formula & space group & functional & remark & magnetic moment per atom [μ_B/atom] \\
\hline
Ca₇Mn₈AsTe₈O₄₈ & No. 1 & r²SCAN+U & the magnetic order is undecided & 0.0 \\
Nb₃Rh₂B₄ & No. 71 & r2SCAN & - & 0.0 \\